CsTl4Br5 (No. 166) was studied in PBE, where its density equals 6.20 g/cm³, its energy above competing phases equals 47 meV/atom and its cohesive energy equals 2.58 eV/atom.

SrMgSiS4 (Ama2) was studied in PBE, where its density equals 2.64 g/cm³, its energy above competing phases equals -3 meV/atom and its cohesive energy equals 4.21 eV/atom.

Within r2SCAN, Gd2GaAl3 (R-3m) is found to have a density of 6.38 g/cm³, an energy above competing phases of 22 meV/atom, a cohesive energy of 4.20 eV/atom and a states at Fermi level of 0.36 per eV per atom.

SrHgPb (No. 186) was studied in r2SCAN, where its density equals 8.99 g/cm³, its energy above competing phases equals -42 meV/atom, its cohesive energy equals 2.28 eV/atom and its states at Fermi level equals 0.12 per eV per atom.

Within r2SCAN, LiAg2VS4 (No. 111) is found to have a density of 3.17 g/cm³, an energy above competing phases of -7 meV/atom and a cohesive energy of 3.72 eV/atom.

ErRuSn (Pnma) was studied in PBE, where its density equals 10.22 g/cm³, its energy above competing phases equals 14 meV/atom and its states at Fermi level equals 0.61 per eV per atom.

Within r2SCAN, Bi2Si2O7 (P-1) is found to have a density of 6.07 g/cm³, an energy above competing phases of 56 meV/atom and a cohesive energy of 5.31 eV/atom.

Within r2SCAN, Pd6In5 (P3m1) is found to have a density of 10.08 g/cm³, an energy above competing phases of 43 meV/atom, a cohesive energy of 3.86 eV/atom and a states at Fermi level of 0.40 per eV per atom.